Computed values

harmonic transition-state theory on RPBE//rev-vdW-DF2 run on Ir(cod)(a) + O(a) → Ir(cyclo[CH2CH2CHCHCH2CHCHCH])(a) + OH(a) on the Ir(100) facet, cod: 1,5-cyclooctadiene finished: log10 k_fwd (s⁻¹ per site, unit coverages) at 200 °C = 0.7, log10 k_fwd (s⁻¹ per site, unit coverages) at 300 °C = 2.9, log10 k_fwd (s⁻¹ per site, unit coverages) at 400 °C = 4.4, 300 °C reverse rate constant per site at unit coverages, log10(k/s⁻¹) = 3.1